Calculated properties

[transition-state theory on RPBE//r2SCAN+rVV10] α-Al2O3(0001) slab with a fluorinated surface holding 10.2 F per nm², ligand transfer F* + BCl3 → Cl* + BFCl2, which hands Cl to a top Al atom (originally bonded to 2 O and 2 F), periodic surface cell, 1.37 nm² in area (remark: r2SCAN+rVV10 missed its lab check on barriers; a lower path may exist; the starting site has a lower form): log10 of the gas-surface reaction rate per open site in s⁻¹ at 1 Torr and 150 °C, gas phase as the initial state = -6.0, log10 of the gas-surface reaction rate per open site in s⁻¹ at 1 Torr and 250 °C, gas phase as the initial state = -4.6, log10 of the gas-surface reaction rate per open site in s⁻¹ at 1 Torr and 350 °C, gas phase as the initial state = -3.6
[transition-state theory on RPBE//r2SCAN+rVV10] otherwise Cl-passivated Si(001)-(2 × 1) surface, reaction GeH3SiH3(g) → GeH2SiH3* + H* (dissociative adsorption) at the two atoms of one dimer (bare Si and bare Si), simulation box cross-sectional area: 2.36 nm2 (remark: r2SCAN+rVV10 missed its lab check on barriers): common logarithm of the reaction rate in s⁻¹ per open site under 1 Torr of reactant gas at 400 °C = -1.1, common logarithm of the reaction rate in s⁻¹ per open site under 1 Torr of reactant gas at 600 °C = -0.4, common logarithm of the reaction rate in s⁻¹ per open site under 1 Torr of reactant gas at 800 °C = 0.0, common logarithm of the reaction rate in s⁻¹ per open site under 1 Torr of reactant gas at 1000 °C = 0.3
[transition-state theory on r2SCAN+rVV10] free sheet of graphene, etch step O2(g) → 2 O (each on 2 C) (O2 breaking its O-O bond), periodic surface cell, 1.30 nm² in area (remark: not checked against measurements; a lower path may exist): log10 of the gas-surface reaction rate per open site in s⁻¹ at 1 Torr and 25 °C, gas phase as the initial state = -57.4, log10 of the gas-surface reaction rate per open site in s⁻¹ at 1 Torr and 250 °C, gas phase as the initial state = -32.1, log10 of the gas-surface reaction rate per open site in s⁻¹ at 1 Torr and 600 °C, gas phase as the initial state = -18.4, log10(k/s⁻¹) from the adsorbed state at 25 °C = -50.7
[transition-state theory on RPBE//r2SCAN+rVV10] Ge(110), with one H on each top Ge atom, etch step (*Ge)(*GeH)Ge(OH)2 + H2O(g) → (*GeH)Ge(OH)3 + *GeH (H2O breaking the Ge-Ge back bond; once the site has reacted with 1 H2O), 1.36 nm² cell (remark: r2SCAN+rVV10 missed its lab check on barriers): log10 of the elementary-step rate per free surface site in s⁻¹ from the gas at p = 1 Torr and T = 25 °C = -10.9, log10 of the elementary-step rate per free surface site in s⁻¹ from the gas at p = 1 Torr and T = 250 °C = -5.0, log10 of the elementary-step rate per free surface site in s⁻¹ from the gas at p = 1 Torr and T = 600 °C = -1.7
[transition-state theory on RPBE//r2SCAN+rVV10] (101) face of α-cristobalite (SiO2) bearing 4.9 single silanols (≡Si–OH) per square nanometre, reaction O-W(NtBu)2(NMe2)* + N2H4 → O-W(NtBu)2(NHNH2)* + HNMe2 (co-reactant's ligand exchange; following O-H* + W(NtBu)2(NMe2)2 → O-W(NtBu)2(NMe2)* + HNMe2; the grafted W is bonded to one O of the surface), simulation box cross-sectional area: 1.63 nm2 (remark: r2SCAN+rVV10 missed its lab check on barriers; a higher saddle may lie on the way; a lower path may exist): common logarithm of the reaction rate in s⁻¹ per open site under 1 Torr of reactant gas at 100 °C = -17.3, common logarithm of the reaction rate in s⁻¹ per open site under 1 Torr of reactant gas at 200 °C = -13.3, common logarithm of the reaction rate in s⁻¹ per open site under 1 Torr of reactant gas at 300 °C = -10.7, common logarithm of the reaction rate in s⁻¹ per open site under 1 Torr of reactant gas at 400 °C = -8.9
[transition-state theory on RPBE//r2SCAN+rVV10] amorphous Si3N4 with 4.3 F and 4.3 NH per nm², etch step H(g) → H (on the site's neighbour N), with none of the surface's bonds parted (the first reaction of H• near the Si-N back bond (to *NH) of (*N)2(*NH)SiF), near the site: one N that starts bonded to H at 1.01, Si at 1.69 and Si at 1.71 Å, 1.16 nm² cell (remark: r2SCAN+rVV10 missed its lab check on barriers; another bond may react more easily; its edge-sharing tetrahedra may be unusually reactive; one patch of a glass that a learned potential made; one site of one small amorphous model; semilocal DFT tends to lower or remove radicals' barriers; the surface is metastable, as it has a lower form): log10 of the elementary-step rate per free surface site in s⁻¹ from the gas at p = 1 Torr and T = 25 °C = -8.4, log10 of the elementary-step rate per free surface site in s⁻¹ from the gas at p = 1 Torr and T = 250 °C = -2.7, log10 of the elementary-step rate per free surface site in s⁻¹ from the gas at p = 1 Torr and T = 600 °C = 0.3
[transition-state theory on ωB97M-V//r2SCAN+rVV10 with a CCSD(T) cluster correction] 4H-polytype SiC(0001) otherwise covered by H, reaction H(g) + Cl* → HCl(g) (abstraction by a radical) at a surface Si atom, H on an adjacent Si, 0.98 nm² surface cell (remark: r2SCAN+rVV10 missed its lab check on barriers): common logarithm of the barrier-crossing frequency per free site, in s⁻¹, from the gas at 1 Torr and 1100 °C = 2.5, common logarithm of the barrier-crossing frequency per free site, in s⁻¹, from the gas at 1 Torr and 1350 °C = 3.0, common logarithm of the barrier-crossing frequency per free site, in s⁻¹, from the gas at 1 Torr and 1600 °C = 3.4
[transition-state theory on r2SCAN+rVV10] clean (2×2)-reconstructed GaAs(111)A surface, reaction Ga(CH3)3(g) → Ga(CH3)2* + CH3* (dissociative adsorption; Ga(CH3)2 goes to the As atom and CH3 to the Ga atom) at two bonded surface atoms (bare Ga and bare As), slab model with a 1.66 nm² lateral cell (remark: this method missed its lab check on barriers): common logarithm of the barrier-crossing frequency per free site, in s⁻¹, from the gas at 1 Torr and 400 °C = 2.9, common logarithm of the barrier-crossing frequency per free site, in s⁻¹, from the gas at 1 Torr and 550 °C = 2.2, common logarithm of the barrier-crossing frequency per free site, in s⁻¹, from the gas at 1 Torr and 700 °C = 1.7, log10(k/s⁻¹) from the adsorbed state at 400 °C = 10.8, log10(k/s⁻¹) from the adsorbed state at 550 °C = 10.9, log10(k/s⁻¹) from the adsorbed state at 700 °C = 10.9